DFT results

adsorbate-free Ir (111) facet, C atom (bonded to H and 2 C, and to Ir of the surface; one of 4 alike) of intact adsorbed benzotriazole, at a coverage of 0.98/nm² by r2SCAN on r2SCAN+rVV10 geometries => Bader charge on C in the ground state -0.13 e, Bader atomic charge q(C) in the core-hole final state, hole charge counted -1.14 e, ΔN_Bader of the adsorbate (core-hole state minus ground state, overestimates charge transfer) 0.89, initial-state ΔBE(C 1s) range across like atoms (max − min) 0.29 eV
reaction H2* + Cl* → HCl* + H* on Ru/Si-terminated CsCl-type RuSi(110) by r2SCAN+rVV10//rev-vdW-DF2 (remark: the same calculation in rev-vdW-DF2 missed its lab check) => ETS − EIS, with the reactants adsorbed separately as the initial state 0.84 eV
bare (0001) face of ruthenium, reaction Ru(tmm)(CO)3 → C7H5O3Ru* + H* (by C-H scission; Ru(tmm)(CO)3 = tricarbonyl(trimethylenemethane)ruthenium) at a full inhibitor layer of benzaldehyde (bound by benzaldehyde → C7H5O* + ½ H2; 2.5 per nm²), less one molecule per cell,, 1.57 nm² surface unit cell, gas-phase pressure of 10 Pa by transition-state theory on r2SCAN+rVV10 (remark: not checked against measurements; with estimated vibrations) => Arrhenius activation energy at 250 °C, relative to the adsorbed state 0.33 eV, log10(A / s⁻¹) for the reaction from the adsorbed state at 250 °C 12.5, decadic logarithm of the rate coefficient in s⁻¹ for reaction out of the adsorbed state at 250 °C 9.2, log10(k_−1/s⁻¹) for the reverse step at 250 °C 8.1, log10 of the reactive sticking probability at 250 °C -1.6
hydroxyl-terminated wurtzite ZnO(0001) with bridging OH at a surface density of 5.6 nm⁻², O atom (in C2H5O3Zn; bonded to 2 O) of the adsorbed product of the step O-ZnEt* + O3 → O-Zn(CH2CH2-OOOH)* (earlier: ZnEt2 binds at O-H and loses Et as C2H6), at a coverage of 0.92/nm² by r2SCAN ΔSCF on r2SCAN+rVV10 geometries (remark: not checked against measurements; the slab has an unscreened polarization field; the product may have lower forms) => initial-state part of the O 1s shift (relative to O bonded to 2 O in gaseous O3) -6.05 eV
bare (110) face of tungsten, reaction HfCp(NMe2)3 → C11H22HfN3* + H* (by C-H scission; HfCp(NMe2)3 = (cyclopentadienyl)tris(dimethylamido)hafnium) at a full inhibitor layer of butylamine (bound by BuNH2 → C4H10N* + ½ H2; 6.1 per nm²), less one molecule per cell,, surface cell area 1.48 nm² by rev-vdW-DF2//r2SCAN+rVV10 (remark: not checked against measurements; from a constrained structure, not a true saddle; the inhibitors move aside, over an unknown barrier) => transition-state energy relative to the separated reactants 5.24 eV, activation barrier from the adsorbed state 5.88 eV, ETS(inhibited) − ETS(uninhibited), each at its best site 7.91 eV
gas-phase dissociative electron attachment e⁻ + La(vinyl)Cl2 → LaCl2⁻ + C2H3 by PBE0-D3(BJ)//ωB97X-D3(BJ) (remark: not checked against measurements) => thermochemical onset at 0 K 2.20 eV
(101) surface of α-cristobalite SiO2 with Si-CH3 groups at a coverage of 4.9 nm⁻², C atom (in C2H6N; bonded to 3 H and N; 0.2 Å above the adsorbate-free surface's top heavy atom; one of 2 alike) of reacted Sn(NMe2)4 (split into C7H21N3Sn (with CH3 from the slab, with no bond to the surface) and C2H6N (on Si)), at a coverage of 0.61/nm² by HSE06 ΔSCF on r2SCAN+rVV10 geometries (remark: not checked against measurements; other products may be lower) => C 1s BE shift vs. C bonded to 3 H and N in Sn(NMe2)4(g) -0.91 eV
a shorted capacitor of polar (Pca21) Hf0.5Zr0.5O2 (001) between RuAl(110) electrodes, 4 cation planes thick, ordered alloy, CsCl-type RuAl strained to fit the film, abrupt single-domain model, polarization counted from cubic fluorite, at the interface that the polarization points away from by r2SCAN+rVV10 (remark: not checked against measurements) => interfacial Zr–Al contact density (Zr in the film, Al in the electrode) 2.5 per nm², shortest Zr(film)–Al(electrode) distance 2.97 Å, average contact length d_avg from zirconium in the film to aluminum in the electrode 2.98 Å, interfacial Hf–Al contact density (Hf in the film, Al in the electrode) 5.0 per nm², shortest Hf(film)–Al(electrode) distance 3.06 Å, average contact length d_avg from hafnium in the film to aluminum in the electrode 3.23 Å
removal of one chlorine atom from an isolated GeCl2(OH) molecule to leave GeCl(OH) by ωB97M-V//ωB97X-D3(BJ) (remark: not checked against measurements) => BDE at 0 K 1.76 eV
Mn + I system (two neutral atoms in free space), collision: head-on, energy: CM frame, electronic state: lowest found by scalar-relativistic r2SCAN (remark: not checked against measurements) => apsis of the collision at 1 eV 1.924 Å, apsis of the collision at 3 eV 1.825 Å, apsis of the collision at 10 eV 1.637 Å, apsis of the collision at 30 eV 1.407 Å, apsis of the collision at 100 eV 1.120 Å, apsis of the collision at 300 eV 0.867 Å
Mg-substituted rutile TiO2 (8-f.u. supercell, 1 Mg_Ti, 1 oxygen vacancy), lowest-energy ordering identified, epitaxial (001) film strained biaxially by +2%, P1, parent rutile axes with a ≤ b, single-domain state at T = 0 K, strain held fixed by PBEsol (remark: the same calculation in r2SCAN+rVV10 missed its lab check; functionals disagree on whether it's polar; the cell is polar, so this may be a frozen ferroelectric's response; undoped rutile TiO2 comes out much too soft) => cross-plane relative permittivity εr from the D–E chord between ±1 MV/cm 144, P_ind normal to the film (E = 1 MV/cm, stiffer sense) 10.39 μC cm⁻², ESD (1 MV/cm, field normal to film, stiffer sense) 4.60 J/cm³
W_ML/Ta(110) (pseudomorphic) by r2SCAN+rVV10 (remark: the added element's arrangement is assumed) => εd (surface-layer W, EF = 0) 0.43 eV